Calculated properties

- MgCd2ZnS4 in Pm: r2SCAN lattice constant a 6.598 Å, lattice constant b 4.025 Å, lattice constant c 6.991 Å, β of the conventional cell 90.05 °
- B2 TiZn: PBEsol lattice constant a 3.099 Å; vs experiment: a = 3.146 Å (B2 (CsCl type))
- tetragonal Cd₂SiGeAs₄ in I4̄, No. 82: r2SCAN lattice constant a 5.953 Å, lattice constant c 11.13 Å
- ZrTe₂, freestanding sheet: PBEsol lattice constant a 3.875 Å, lattice constant b 6.755 Å, mean distance to the nearest neighbour 2.881 Å, height between the outermost atoms 3.616 Å, mean distance from Te to its 3 nearest neighbours 2.882 Å
- Mg3CdO4 in P4/mmm, Al substituting for Mg (site 2 of 2), under -2% of biaxial strain in the (001) plane, 1 in 12: PBEsol lattice constant a 4.308 Å, lattice constant c 4.619 Å, mean distance from the doped site to its 6 nearest neighbours 2.064 Å, change in volume per atom 3.344 %
- tetragonal Fe₃CoNi₂ in P4/mmm, No. 123, with +1% equibiaxial strain applied parallel to (001): PBE lattice constant a 2.542 Å, lattice constant c 10.57 Å
- trigonal Co₃Ni₄Cu₃ in P3m1, No. 156, Fe atom occupying a Co lattice site (Fe_Co) (next to 6 Co and 6 Ni), 11.1% Fe doping: PBEsol lattice constant a 2.468 Å, lattice constant c 20.24 Å, mean distance from the doped site to its 12 nearest neighbours 2.454 Å, change in volume per atom 0.166 %
- trigonal MgZnO₂ in P3m1, No. 156, Fe atom occupying a Zn lattice site (Fe_Zn) (site 2 of 3), 16.7% Fe doping: PBEsol (remark: doubtful) lattice constant a 3.209 Å, lattice constant c 15.73 Å, mean distance from the doped site to its 4 nearest neighbours 1.909 Å, change in volume per atom -1.372 %
- CuAu-ordered AlInAs₂ in P4̄m2, No. 115, Si atom occupying an As lattice site (Si_As), 6.25% Si doping: PBE lattice constant a 4.195 Å, lattice constant c 5.969 Å, mean distance from the doped site to its 4 nearest neighbours 2.518 Å, change in volume per atom -0.062 %
- tetragonal Cu₄SbAs in P4mm, No. 99, P atom occupying an As lattice site (P_As), sublattice concentration 1/4: PBE lattice constant a 3.930 Å, lattice constant c 6.017 Å, mean distance from the doped site to its 9 nearest neighbours 2.598 Å, change in volume per atom -0.882 %
- L10 NiPt: PBE lattice constant a 2.721 Å, lattice constant c 3.623 Å
- monoclinic BiSbSeTe₂ in P2₁/m, No. 11, As atom occupying a Te lattice site (As_Te) (next to 2 Bi and 1 Sb), 25% As doping: PBE+D3(BJ) lattice constant a 7.188 Å, lattice constant b 4.184 Å, lattice constant c 9.915 Å, mean distance from the doped site to its 3 nearest neighbours 2.800 Å, change in volume per atom -5.365 %
- monoclinic HfZrS₂Se₂ in C2, No. 5: PBEsol lattice constant a 8.195 Å, lattice constant b 10.70 Å, lattice constant c 8.219 Å, density 4.534 g/cm³, mean distance to the nearest neighbour 2.433 Å, β of the conventional cell 90.11 °
- tetragonal HfTiZr₂O₈ in P4̄2m, No. 111: PBE lattice constant a 5.101 Å, lattice constant c 5.089 Å
- Zr2CN in R-3m, P substituting for N, 1 in 7: PBEsol lattice constant a 3.300 Å, lattice constant c 16.19 Å, mean distance from the doped site to its 6 nearest neighbours 2.464 Å, change in volume per atom 3.458 %
- rhombohedral InBP₂ in R3m, No. 160, Pb atom occupying an In lattice site (Pb_In), sublattice concentration 1/7: PBEsol lattice constant a 3.591 Å, lattice constant c 19.19 Å, mean distance from the doped site to its 4 nearest neighbours 2.595 Å, change in volume per atom -0.021 %